Computed values

With MACE-MPA-0 (machine-learned potential), we obtain for Al2LuScO6 [No. 164] a bulk modulus B of 183 GPa. Calculations on a sheet of Tl2ClI (+6% biaxial strain in its plane) with HSE06@PBE (remark: doubtful) yield an EA of 2.7 eV. With SCAN, we obtain for Ni3PdGe4 [No. 6] a DOS within ~0.2 eV of E_F of 0.294 states/eV per atom. With DFT-PBE, we obtain for ZrGeSi4N8 [No. 6] (+3% uniaxial strain along [001]) a cell volume per atom of 12 A^3/atom. With GFN1-xTB (tight binding), we obtain for MoWS2Se2 [No. 6] (+3% biaxial strain in the (001) plane) an effective mass of electrons of 0.93 mₑ. Calculations on CoCs3Br5 [No. 140] with DFT-HSE06 yield a largest atomic spin magnetic moment of 2.617 Bohr magnetons. With optB88-vdW, we obtain for Ti4VC5 [R-3m] a DOS within ~0.2 eV of E_F of 0.249 states/eV per atom. Calculations on In3AlP4 [Pm] with LAK yield a harmonic mean of the directional hole effective masses of 0.314 mₑ. With DFT (LDA), we obtain for Li2SbPO6 [No. 148] a formation energy per atom of -2.1 eV/atom. Calculations on Ti5CN4 [No. 87] with PW91 yield a DOS at the Fermi level of 0.381 states/eV per atom. With DFT-PBEsol, we obtain for ordered Hf0.5Zr0.5O2 [No. 115] (+3.6% uniaxial strain along [001]) a cell volume per atom of 11 A^3/atom. Calculations on Li3PSeS3 [No. 38] with RPBE (remark: doubtful: it includes the strain energy of another functional's geometry) yield an energy relative to the Cm ordering of 2.073 meV/atom. Calculations on CdCoS2 [R3m] with PET-OMat-S (machine-learned potential) yield a C44 of 17.02 GPa, a Hill-averaged Poisson ratio of 0.366, a polycrystalline longitudinal elastic wave velocity v_l of 4.574 km/s, an aggregate shear-wave velocity V_S of 2.101 km/s and a Θ_D (elastic) of 252.3 K. Calculations on VNbTaZrC4 [No. 160] with DFT-PBEsol yield a cell volume per atom of 11 A^3/atom. Calculations on Sn2CGe [No. 115] with DFT-r2SCAN yield a formation energy per atom of 0.6 eV/atom. Calculations on In2CuAg5 [No. 25] (+3% uniaxial strain along [010]) with PET-OMAD-S (machine-learned potential) yield a cell volume per atom of 17 A^3/atom. With DFT-PBEsol, we obtain for ZnHgCd2S4 [No. 156] (P3m1 order with 30% unlike pairs) a harmonic mean of the directional hole effective masses of 0.254 mₑ and a ΔE relative to the P3m1 ordered structure (40% unlike pairs) of -0.923 meV/atom. With DFT-PBE, we obtain for cubic perovskite SnPbO3 a lattice constant a of 4.126 angstrom. Calculations on Cs3BrI2 [No. 123] (+1.5% biaxial strain in the (001) plane) with DFT-PBEsol yield an effective mass of electrons of 0.29 mₑ. With DFT-PBE, we obtain for GeSi3 [R3m] (-1% biaxial strain in the (0001) plane) a lowest optical phonon frequency at Γ (imaginary shown as negative) of 94.24 cm^-1. Calculations on Ti4FeMnO8 [No. 216] with DFT-r2SCAN (remark: doubtful) yield a magnetic moment per atom of 0.4 μB/atom. With DFT-r2SCAN, we obtain for FeAgNa3O3 [No. 9] a magnetic moment per atom of 0.5 μB/atom. Calculations on CaIrO3-type Ga2O3 [No. 63] with DFT-PBE (remark: doubtful: it includes the strain energy of another functional's geometry) yield a ΔE relative to C2/m of 282.3 meV/atom. With DFT-PBEsol, we obtain for Ru2PbSrO6 [No. 121] (+2% biaxial strain in the (110) plane) an out-of-plane strain ε_⊥ for the (110) orientation of -1.599 %. Calculations on TiBaO3 [No. 38] (-1.6% biaxial strain in the (001) plane) with PBE0 yield a computed minimum vertical band gap of 4.579 eV. In the lab, unstrained TiBaO3 (P4mm) shows a smallest direct gap of 3.05 eV (298 K, optical absorption). With DFT (LDA), we obtain for TlCsFBr [No. 99] an effective mass of electrons of 0.46 mₑ. Calculations on Ba2CdSnH8 [P4mm] with PBE+D3(BJ) yield a DOS within ~0.4 eV of E_F of 0.073 states/eV per atom. Calculations on MnSe [No. 194] (+1% biaxial strain in the (10-10) plane) with MACE-MPA-0 (machine-learned potential) yield a lowest optical phonon frequency at Γ (imaginary shown as negative) of 104.1 cm^-1. Calculations on SnSi6C7 [R3m] with GFN1-xTB (tight binding) yield a computed minimum vertical band gap of 2.677 eV. Calculations on CrAlB3 [Cm] (-3% biaxial strain in the (001) plane) with MACE-MPA-0 (machine-learned potential) yield a cell volume per atom of 9 A^3/atom. With PW91, we obtain for PbSc3C [No. 221] a cell volume per atom of 19 A^3/atom. With DFT-r2SCAN, we obtain for Ba2ZrPbO6 [I4/m] (-0.8% biaxial strain in the (001) plane) (remark: doubtful) a harmonic mean of the directional hole effective masses of 2.678 mₑ.